formula	symmetry	case	method	remark	result
α-quartz silicon(IV) oxide	-	iridium at an interstitial site (Ir<sub>i</sub>), global-minimum configuration found for each charge state	DD-r²SCAN	not checked against measurements	Ω<sub>rel</sub> at q = 0 29.0 Å³
gaseous BeI2	-	name: beryllium diiodide	r²SCAN-D4//ωB97X-D3(BJ)	not checked against measurements	first vertical ionization energy 9.44 eV; ionization energy (adiabatic) 9.48 eV; EA (adiabatic) 0.85 eV; vertical detachment energy (VDE) of the anion 1.78 eV
thermal Ru ALD on a Ru(0001) substrate (precursor: Ru(C2H5)Cp(CO)2, first co-reactant: O<sub>2</sub>, second co-reactant: H<sub>2</sub>)	-	doses: 10 Pa for 2 s then 100 Pa for 10 s then 100 Pa for 10 s, with 5 s purges	a mean-field microkinetic model on rev-vdW-DF2 (worse than guessing on published processes)	this model missed its lab check; the model has no sink for the precursor's carbon, so any that stays limits growth; self-limited growth	net Ru loading per cycle at T = 300 °C 2.8 atoms/nm²; net Ru loading per cycle at T = 400 °C 2.8 atoms/nm²
gas-phase reaction Ge(dmamp)2 + HF → GeF(dmamp) + Hdmamp	-	dmamp: 1-dimethylamino-2-methyl-2-propoxo	transition-state theory on r²SCAN-D4//PBE0-D3(BJ)	not checked against measurements; the reactants first form a complex; the barrier from the reactants' complex may be much higher	log10 of the pseudo-first-order rate constant in s⁻¹ at 100 Pa of co-reactant and 200 °C 3.3; log10 of the pseudo-first-order rate constant in s⁻¹ at 100 Pa of co-reactant and 300 °C 3.2; log10 of the pseudo-first-order rate constant in s⁻¹ at 100 Pa of co-reactant and 400 °C 3.0
surface dissociation step CH<sub>3</sub>CH<sub>2</sub>CH<sub>2</sub>CH<sub>3</sub>* + * → CH<sub>3</sub>CH<sub>2</sub>CH<sub>2</sub>CH<sub>2</sub>* + H* on Al/Sc-terminated Al<sub>3</sub>Sc(111)	-	-	rev-vdW-DF2	not checked against measurements	surface reaction energy ΔE, each adsorbate in its own cell 0.06 eV
trigonal lanthanum sesquioxide (La<sub>2</sub>O<sub>3</sub>)	P-3m1	A-type structure, in shear on (10-11) along [-12-10], other stresses relaxed	DFT-PBEsol	the indices depend on the axes' setting, which may be turned 180° about c from the usual one	shear stress based on instantaneous area at a shear strain γ of 1.4% 0.32 GPa; shear stress based on instantaneous area at a shear strain γ of 3.5% 0.78 GPa; shear stress based on instantaneous area at a shear strain γ of 7% 1.57 GPa; shear stress based on instantaneous area at a shear strain γ of 10.5% 2.37 GPa; shear stress based on instantaneous area at a shear strain γ of 14% 3.14 GPa; shear stress based on instantaneous area at a shear strain γ of 17.5% 3.77 GPa
the gas-phase ion-pair formation e⁻ + Zr(OMe)4(CO) → Zr(OMe)3(CO)⁺ + OCH3⁻ + e⁻	-	-	ωB97M-V//ωB97X-D3(BJ)	not checked against measurements	thermodynamic energy threshold E<sub>thr</sub> at 0 K 8.39 eV
InGaZnO4 (R3m) with Nb on 25% of the In sites (3.1×10²¹ cm⁻³)	-	crystal with Ga and Zn in separate layers, periodic array of neutral dopants, at the undoped r2SCAN lattice, site symmetry 3m, no spin-orbit coupling	DFT-r2SCAN	the same calculation in HSE06 missed its lab check; another form is close in energy, and other methods may prefer it; dopant states pin the Fermi level, so the carrier count is an estimate	c-axis optical effective mass of the undoped host at the same electron density in the rigid-band approximation 0.485 m0; basal-plane (⊥ c) electron conductivity mass of the pristine host under equivalent rigid-band n-type doping 0.438 m0
the reaction Mo(PF3)6* → Mo(PF3)5* + PF3* on Si-terminated tetragonal MoSi2(112) precovered with 15.7 Si per nm²	-	1.65 nm² cell	rev-vdW-DF2	this method puts whole depositions too far uphill; the surface itself rearranges; the layer rearranges into a lower form than its reference; the search may have missed a lower arrangement of the layer; the layer is metastable	surface reaction energy ΔE, each adsorbate in its own cell -0.56 eV
N on O's site in amorphous In-Ga-Zn oxide (In:Ga:Zn = 1:4:1)	-	at an O site originally bonded to Ga at 1.83 Å, Ga at 1.87 Å, In at 2.25 Å	HISS	a learned potential made the glass; not checked against measurements, and a related check on crystals missed; a single hole may be bound too weakly; one site in one model	U_eff 1.13 eV
dissociation of adsorbed IrO<sub>2</sub> into adsorbed IrO and O on Ir(211)	-	-	harmonic transition-state theory on r²SCAN+rVV10//rev-vdW-DF2	the same calculation in rev-vdW-DF2 missed its lab check on barriers	log₁₀ of the forward rate constant k<sub>f</sub> (s⁻¹) at 200 °C 8.0; log₁₀ of the forward rate constant k<sub>f</sub> (s⁻¹) at 300 °C 9.0; log₁₀ of the forward rate constant k<sub>f</sub> (s⁻¹) at 400 °C 9.6; log10 of the reverse rate coefficient in s⁻¹ per surface site at 300 °C, for unit coverages of the reacting species 0.8
(110) face of Os<sub>2</sub>Al<sub>3</sub>-type Ru<sub>2</sub>Al<sub>3</sub> with an isolated F adatom in each surface cell	-	lateral cell area of 155 Å²	PBEsol + Boltzmann transport	the same calculation in r2SCAN missed its lab check on pure metals	non-specularity 1 − p of electron scattering (0 if specular) 0.529; one surface's contribution to (ρ − ρ<sub>0</sub>)d in a thick film, averaged over all current directions 26.20 μΩ cm nm; dρ/d(1/t) per surface in the thick-film limit, J ∥ [1-10] 20.08 μΩ cm nm; dρ/d(1/t) per surface in the thick-film limit, J ∥ [001] 32.36 μΩ cm nm; diffuse-scattering cross-section of a single defect 21.3 Å²; increase in ρt over the clean surface, normalized to 1 defect per nm² 10.53 μΩ cm nm
gaseous Zr(NMe2)	-	name: (dimethylamido)zirconium	ωB97M-V//ωB97X-D3(BJ)	a ground state's spin is unsure	lowest-energy spin multiplicity 2
substitutional Al on the Ni site at the Σ3 (112)[1-10] symmetric tilt grain boundary of CsCl-type NiAl	-	distance to GB plane 1.3 Å, Ni substituted, Γ = 1/0.80 nm⁻² (antisite atoms)	DFT-r2SCAN	not checked against measurements	segregation energy from substitutional solution in the NiAl bulk (negative when the solute is bound) -0.50 eV
first transition state in the aqueous oxidation of the In-P bond of In(OH)2(H2O)-PH2 (a cluster model of InP) by Cl2	-	3 further explicit waters, etchant at 1 mol/L, multistep oxidation; at this point: P-Cl forms and Cl-Cl breaks	ωB97M-V/SMD//B3LYP-D4	-	In-P WBO (bond to leaving group) 0.92; IAO-derived charge of the indium center 1.34 e; q<sub>IAO</sub>(leaving P) -0.26 e
gas-phase reaction RuF5 + SiH4 → RuHF4 + SiH3F	-	-	ωB97M(2)//PBE0-D3(BJ)	not checked against measurements	reaction enthalpy at 298 K -194.4 kJ mol⁻¹
cubic ruthenium monoaluminide (RuAl)	Pm-3m	tantalum impurity atoms dissolved, rich conditions defined by equilibrium with the elemental solids or by vacancy formation energies falling to zero, other intermetallic or compound phases disregarded	RPBE on r²SCAN geometries	the same calculation in r2SCAN missed its lab check; this route is in doubt	equilibrium activation energy Q for diffusion via Ru vacancies in the Ru-rich limit, measured from its lowest-energy site 5.85 eV; activation energy for Al-vacancy-mediated diffusion at equilibrium under Ru-rich conditions, referenced to the most stable site 6.07 eV; activation energy for Ru-vacancy-mediated diffusion at equilibrium under Al-rich conditions, referenced to the most stable site 2.26 eV; equilibrium activation energy Q for diffusion via Al vacancies in the Al-rich limit, measured from its lowest-energy site 7.56 eV
gaseous RhCp(N2)	-	name: (cyclopentadienyl)(dinitrogen)rhodium	r²SCAN-D4//ωB97X-D3(BJ)	not checked against measurements	vertical detachment energy (VDE) of the anion 1.41 eV
gas-phase reaction Si(CH3)3(N(CH3)2) + cyclo[OSiH2OSiH2OSiH2OSiH2] → Si(CH3)3(OSiH2OSiH2OSiH2OSiH2N(CH3)2)	-	second reactant: a molecular model of a siloxane ring of four Si; surface modeled: silica	ωB97X-D3(BJ)	-	Si–N bond distance (reacting bond, first reactant) 1.74 Å; Mayer bond index for the Si-N bond that reacts in the first reactant 1.07; Hirshfeld atomic charge on silicon in reactant 1 0.41 e; reacting Si-O bond distance in reactant 2 1.63 Å; Mayer bond index for the Si-O bond that reacts in the second reactant 1.12; Hirshfeld atomic charge of Si at the reaction center in reactant 2 0.5 e
amorphous Zr<sub>61</sub>Ni<sub>39</sub> with one Ni atom replaced by Sb	-	site average	PBEsol on r²SCAN geometries	not checked against measurements; a learned potential made the glass; some hops differ from the host atom's; only 2 sites gave a value; sites were chosen for an easy hop of the host's atom	dopant–vacancy pair binding energy, adjacent Ni vacancy, positive if attractive 0.06 eV
gas-phase reaction Hf(N(CH3)2)4 → HfH(N(CH3)2)3 + CH3NCH2	-	-	ωB97M-V//PBE0-D3(BJ)	this method missed its lab check on main-group barriers; the saddle lies below the separated products	activation enthalpy ΔH‡ at 298 K, one step 167.1 kJ mol⁻¹
Al,Sc-codoped t-Hf<sub>0.5</sub>Zr<sub>0.5</sub>O<sub>2</sub> (P42/nmc) with 3.12% Al and 3.12% Sc on the cation sublattice and 1.56% of O sites vacant for charge compensation	-	fully relaxed Hf<sub>15</sub>Zr<sub>15</sub>AlScO<sub>63</sub> supercell, one special quasi-random structure	DFT-PBEsol	the same calculation in r2SCAN+rVV10 missed its lab check; the tetragonal cell is distorted, and is tetragonal only on average	average clamped static dielectric constant 37.3; lowest principal static dielectric constant at constant strain 21.5; intermediate principal static dielectric constant at constant strain 37.8; ε<sub>max</sub>^S (static, largest principal value) 52.6
amorphous In-Zn-O with In:Zn = 5:1	-	O atom (of a hydroxyl; neighbours In at 2.14 Å (which has 5 O), In at 2.22 Å (6 O), In at 2.33 Å (5 O); H at 1.001 Å; 1.0 Å from the defect) at interstitial H (charge +1; as a hydroxyl; nearest metals In at 2.5 Å, In at 2.6 Å, In at 2.7 Å, In at 2.9 Å and In at 3.0 Å)	HSE06 on r²SCAN geometries	such values missed their lab check; a learned potential made the glass	¹⁷O quadrupole coupling constant (C_Q) -4.18 MHz; quadrupole asymmetry parameter η 0.73
N–Ca pair (neutral atoms, isolated)	-	most stable electronic state found, E = 0 for the dissociated atoms	scalar-relativistic ωB97M-V	not checked against measurements	pair interaction energy at an interatomic distance of 1.5 Å 0.806 eV; pair interaction energy at an interatomic distance of 1.6 Å -0.224 eV; pair interaction energy at an interatomic distance of 1.8 Å -1.063 eV